Calculated properties

Ca<sub>3</sub>TeO<sub>6</sub> (P2<sub>1</sub>/c), partner: Ag(111), face: (0 0 1) by a learned potential, on a structure that it relaxed and DFT didn't → MLIP work of adhesion W<sub>ad</sub> with Ag(111) (MLIP-relaxed structure, no DFT relaxation) 0.56 J m⁻², wetting ratio with Ag(111) from a machine-learned potential (structure relaxed with that potential, not with DFT) 0.23, ML-potential excess energy per unit area of the interface with Ag(111) (relaxed with the same potential only, not with DFT) 2.27 J m⁻²